DFT results

| Crystal | Space group | System | measured | Theory | Remark | Result |
|---|---|---|---|---|---|---|
| Sn3Cu4Sb | P-6m2 | - | - | r2SCAN+rVV10 | with most of the surface rearranged | elongation of the equilibrium shape 1.04; flatness of the equilibrium shape 1; share of the equilibrium shape on its main form of face 40 %; mean surface energy of the equilibrium shape 0.96 J/m²; formation energy of a 5 nm particle 0.132 eV per atom; sphericity of the equilibrium shape 0.96 |
| ZnPb2TeF4 | Pmn21 | - | - | r2SCAN | with spin-orbit coupling | energy above competing phases 45 meV/atom |
| Cu3Ba3NaP3 | R3m | - | - | r2SCAN+rVV10 | - | density 4.69 g/cm³; energy above competing phases 123 meV/atom; cohesive energy 3.80 eV/atom; states at Fermi level 0.30 per eV per atom |
| Ga3Sc | I4/mmm | - | - | r2SCAN | - | magnetic moment 0.00 μB per atom |
| Sc7As3S6 | P-31m | - | - | r2SCAN | - | bulk modulus 69 GPa |
| Ti3PtC2 | P63/mmc | - | - | PBEsol | - | volume 11.9 Å³ per atom |
| Y2W2O7 | I41/a | (100) surface | - | r2SCAN+U | - | ionization energy 3.68 eV |
| Ta2BaSe4 | Pbcm | - | - | HSE06 | - | calculated band gap 0.91 eV |
| AcCoAl | C2/m | - | - | r2SCAN | - | volume 22.7 Å³ per atom |
| CdBa2As2 | Pmmn | - | - | r2SCAN | - | shear modulus 20 GPa; Young's modulus 50 GPa |
| ScAlO3 perovskite | Pnma | - | bulk modulus 232 GPa (orthorhombic perovskite, 298 K) | r2SCAN | - | bulk modulus 228 GPa |
| Cd2Na3SbO6 | Fddd | - | - | r2SCAN | - | volume 12.5 Å³ per atom |
| CoNi2Ga4 | I4/mmm | - | - | r2SCAN | - | formation energy -0.28 eV per atom |
| Ga5Cd10Cu4LiS20 | I-4 | - | - | HSE06 | - | calculated band gap with spin-orbit coupling 1.93 eV |
| Zr3HfSr2Ba2O12 | P21/c | - | - | r2SCAN | - | calculated band gap 4.12 eV |
| CdMgGe2As4 | I-4 | - | - | HSE06 | - | calculated least direct gap 1.12 eV; calculated band gap with spin-orbit coupling 1.05 eV |